[r²SCAN] tetragonal CsN3: shear modulus μ = 6 GPa, Young's modulus = 17 GPa
[r²SCAN] Ba3RuNb4O14F (P4bm): shear modulus μ = 74 GPa, Young's modulus = 188 GPa
[r²SCAN] ZnCo4 (R-3m, No. 166): shear modulus μ = 86 GPa, Young's modulus = 224 GPa
[r2SCAN+rVV10] In13P11S3 (Cc): shear modulus μ = 28 GPa, Young's modulus = 72 GPa
[r2SCAN+U] Mo2Mg6O9 (P-31m, No. 162): shear modulus μ = 116 GPa, Young's modulus = 279 GPa
[r²SCAN] Fe10Mo2Sm (Immm, No. 71): shear modulus μ = 73 GPa, Young's modulus = 190 GPa
[r²SCAN] Be12MgC5N2 (R-3m, No. 166): shear modulus μ = 218 GPa, Young's modulus = 481 GPa
[r²SCAN] beta-Si3N4 (P6_3/m, No. 176): shear modulus μ = 131.3 GPa, Young's modulus = 336 GPa; vs measured: shear modulus 123 GPa (β), Young's modulus 320 GPa (ceramic, 298 K, hot-pressed, density 3.12 g/cm3)
[r2SCAN+rVV10] HgY2S4 (I-4m2, No. 119): shear modulus μ = 25 GPa, Young's modulus = 68 GPa
[GGA-PBEsol] AlFe6VZr4 (P-3m1, No. 164): shear modulus μ = 73 GPa, Young's modulus = 191 GPa
[r²SCAN] Mo5B3 (I4/mcm, No. 140): shear modulus μ = 178 GPa, Young's modulus = 448 GPa
[r2SCAN+U] Ti4O5 (I4/m): shear modulus μ = 100 GPa, Young's modulus = 253 GPa